Simulation summary

Ba3As2Bi (space group P-62m, #189); GGA-PBEsol; Voigt–Reuss–Hill shear modulus: 14.53 GPa; Young's modulus E in the Hill approximation: 38.06 GPa; c11: 52.59 GPa; c12: 29.57 GPa; c13: 21.38 GPa; c33: 51.19 GPa
La6IrTe2 (space group P-62m, #189); MACE-MPA-0 (machine-learned potential); Voigt–Reuss–Hill shear modulus: 23.17 GPa; Young's modulus E in the Hill approximation: 61.10 GPa; c11: 87.13 GPa; c12: 46.30 GPa; c13: 39.56 GPa; c33: 80.92 GPa